Calculated properties

Rb2AgBiCl6 (I4/m) / DFT (PBEsol) / electron effective mass: 0.51 electron masses
orthorhombic dicobalt silicide / optB86b-vdW / density of states within about 0.4 eV of the Fermi level: 0.982 states/eV per atom / spin polarisation near the Fermi level: -3.27 % / largest spin moment on one atom: 0.274 μB
monoclinic Cu2RuSc8(110) slab (C2/m, monoclinic), 8.9 Å thick / rev-vdW-DF2 / density of states within about 0.2 eV of the Fermi level: 1.247 states/eV per atom
Ta3W4Mo (P4/mmm), Nb substituting for Ta (site 2 of 2), 1 in 12 / hybrid DFT (HSE06) / substitution energy: 0.13 eV
cubic Al2CuRu(110) slab (Fm-3m, cubic), 6.3 Å thick / rev-vdW-DF2 / density of states within about 0.2 eV of the Fermi level: 0.446 states/eV per atom
CMo2Ta, film, in (11-20) orientation,, ~8 Å thick, indexed on the ordered crystal's axes, outermost Mo replaced by Cr / hybrid DFT (HSE06) / theoretical band gap: 0.00 eV
triclinic Cl5InLa4 (P-1, triclinic), Se replacing Cl (SeCl) (site 2 of 3), 1 out of 20 / DFT (PBEsol) / density of states within about 0.4 eV of the Fermi level: 0.534 states/eV per atom
monoclinic tin sesquiselenide (Sn2Se3) (Cc, monoclinic), neutral interstitial H (H_{i}), 30-atom supercell, Se-rich conditions / hybrid DFT (HSE06) (remark: doubtful: it includes the strain energy of another functional's geometry) / formation energy: 1.01 eV